Calculated properties

According to r²SCAN with HSE06 band edges, the oxygen vacancy (Vac_O) in Wadsley–Roth Nb9VO25 (Wyckoff position 8g (0.18, 0.78, 0.01)) (remark: further charges may be stable; By its imaginary polar vibration the perfect crystal would distort at 0 K, and these numbers are for the undistorted form) has a charge-state transition level (2+/1+) referenced to the VBM of 3.50 eV, a charge-state transition level (2+/1+) under the CBM of 0.00 eV, a charge-state transition level (1+/0) referenced to the VBM of 3.51 eV and a charge-state transition level (1+/0) under the CBM of 0.00 eV.

At the r²SCAN with HSE06 band edges level, P on Si's site in NaCa2Si3O8(OH) (P-1) (site 2i at 0.36 0.76 0.55) shows a no. of unpaired e⁻ (charge +1) of 0.00, a no. of unpaired e⁻ (charge 0) of 1 and a no. of unpaired e⁻ (charge -1) of 0.00.

According to r²SCAN with HSE06 band edges, the indium vacancy (V_In) in ordered In0.75Al0.25P (P-43m) has a charge-state transition level (3+/1+) referenced to the VBM of 0.39 eV, a charge-state transition level (3+/1+) under the CBM of 1.61 eV, a charge-state transition level (1+/2−) referenced to the VBM of 1.19 eV, a charge-state transition level (1+/2−) under the CBM of 0.82 eV, a charge-state transition level (2−/3−) referenced to the VBM of 1.24 eV and a charge-state transition level (2−/3−) under the CBM of 0.76 eV.

According to r2SCAN, a substitutionally disordered alloy of Ag0.5Cu0.5GaO2 (R-3m) has a mixing energy of 12.9 meV/atom, an alloy interaction parameter of 0.206 eV per shared site, a D_calc of 6.81 g/cc and an excess volume relative to Vegard's law of -0.1 %.

At the r2SCAN level, the (0 0 1) surface plane of Ag2SiS3 (P21/c) (outermost layer a half-occupied layer of Ag, subsurface 2 S, Ag, S, 2 Si, S, Ag, 2 S and 2 Ag) shows an average surface stress (fxx + fyy)/2 (positive in tension) of -0.3 N/m.

According to r²SCAN with HSE06 band edges, silicon at the phosphorus position (Si_P) in Na3As-type Li3P (at the allowed chemical potentials that minimize its formation energy) has a defect formation energy at mid-gap of 0.93 eV.

According to r2SCAN, the (30-1) surface of Sc3ZrO6 (P21/m) (ending in O over 2 O, O and 2 O) has an outward relaxation of surface O atoms relative to the slab center of -0.27 Å.

At the r2SCAN level, ordered ZnTe0.125Se0.875 (F-43m) shows a distance to the convex hull of 13 meV/atom, a crystal binding energy relative to isolated atoms of 2.79 eV/atom, a D_calc of 5.33 g/cc and a formation enthalpy with spin-orbit coupling of -0.799 eV/atom.

At the r2SCAN level, the (0 1 -1) surface plane of litidionite (KNaCuSi4O10) (outermost layer a half-occupied layer of O, subsurface Si, O, a half-occupied layer of O and O) shows a specific surface energy of 0.54 J/m^2.

According to r²SCAN with HSE06 band edges, phosphorus at the nitrogen position (P_N) in ZnCN2 (I-42d) (remark: further charges may be stable) has a charge-state transition level (1+/0) referenced to the VBM of 1.02 eV and a charge-state transition level (1+/0) under the CBM of 3.88 eV.

At the r²SCAN with HSE06 band edges level, the oxygen vacancy (Vac_O) in scheelite-type LuVO4 (I41/a) (at the allowed chemical potentials that minimize its formation energy) shows a defect formation energy at mid-gap of -0.28 eV.

According to r²SCAN+rVV10, a substitutionally disordered alloy of Pd0.75Ni0.25Te2 (P-3m1) has a formation energy per atom of -0.32 eV/atom.